DFT results

Pb2TeS (space group P4/mmm)
functional: PBEsol
PbS–PbTe mixing energy (Fm-3m endmembers as reference): 85.83 meV per atom

Zr2CS MAX phase, Se_S defect, substituted fraction x = 1/8
functional: LDA
N(E) within ~0.4 eV of EF: 0.237 states/eV per atom